clean (110) surface of RuAl, surface Ru atom (bonded to 6 Al and 4 Ru, and to C and Al of the adsorbate; 0.2 Å above the adsorbate-free surface's top heavy atom) beside reacted AlMe2Cl (split into C2H6Al (on Ru) and Cl (on Al and Ru)), surface coverage 1.00 nm⁻² / r2SCAN on r2SCAN+rVV10 geometries (remark: other products may be lower) / ground-state partial charge on Ru from Bader analysis -1.85 e / QTAIM charge of Ru in the presence of the core hole, including the hole's charge -1.64 e
an extra Cu atom in amorphous GeO2, mean over cells' lowest sites / HSE06 on r2SCAN geometries (remark: not checked against measurements; a learned potential made the glass) / (2+/+) double donor level above the valence band 1.98 eV / (+/0) donor level above the valence band 4.24 eV / (0/-) acceptor level above the valence band 4.33 eV
a-InGaZnO4 at a low density of 5.24 g/cm³, O atom (of a hydroxyl; neighbours Zn at 1.96 Å (which has 4 O), Zn at 2.01 Å (4 O); H at 0.967 Å; 0.97 Å from the defect) at interstitial H (charge -1; as a hydroxyl; nearest metals Zn at 2.4 Å, Zn at 2.4 Å, Ga at 2.7 Å, In at 3.0 Å and Zn at 3.4 Å) / r²SCAN (remark: not checked against measurements; a learned potential made the glass; metals trap two of the electrons, and in HSE06 such forms are almost never as stable as charge +1; includes a lasting rearrangement of the glass; without the cell's charged background, about 0.2 eV higher per unit of positive charge; with the core hole its sign may differ) / initial-state O 1s binding energy relative to the average for oxygen in the defect-free film -0.07 eV / O 1s binding energy shift without final-state effects, relative to the same atom in the absence of the defect 0.12 eV
Pbcn HfO2 (101) slab in vacuum (12 cation layers), Miller indices referred to a 4.9 × 5.7 × 5.2 Å cell, clean surface / r2SCAN+rVV10 (remark: not checked against measurements) / avg. bond length of surface O (CN = 2) 2.01 Å / mean net Bader charge of surface O coordinated to 2 metal atoms -1.26 e / avg. bond length of surface O (CN = 3) 2.12 Å / mean net Bader charge of surface O coordinated to 3 metal atoms -1.32 e